HSE06 run on Sc2ReO5 in P4/n finished: theoretical band gap = 1.4 eV
r²SCAN run on Co4NiPtCu2 in P2/m finished: theoretical band gap = 0.0 eV
HSE06 run on rhombohedral ScAlO3 (scandium orthoaluminate) in R32, pressure: 8 GPa finished: theoretical band gap = 6.4 eV
HSEsol run on hexagonal ordered ReS0.5Se1.5 in P-6m2 finished: theoretical band gap = 0.0 eV
GW (G₀W₀@PBE) run on Ge3SiO8 in R-3, +1.6% uniaxial strain along [1-100] finished: theoretical band gap = 2.9 eV
PBEsol run on monoclinic Cd3SeTe2 in C2 finished: theoretical band gap = 0.0 eV
r2SCAN+D3(BJ) run on hexagonal close-packed lanthanum metal finished: theoretical band gap = 0.0 eV [expt.: La (phase not stated): band gap 0 eV (a metal, no gap)]
PBE0 run on orthorhombic ordered Sn0.5Ge0.5HfO4 in Cmm2, pressure: 4 GPa finished: theoretical band gap = 4.9 eV
HSE06 run on hexagonal AlBNAs in P-6m2 finished: theoretical band gap = 1.0 eV
HSE06@PBE run on SnBa5O6, ultrathin sheet finished: theoretical band gap = 1.4 eV
GW (G₀W₀@PBE) run on tetragonal MgCaF4 in P4/mmm finished: theoretical band gap = 10.0 eV
PBE run on IrMo2Al in P4/mmm finished: theoretical band gap = 0.0 eV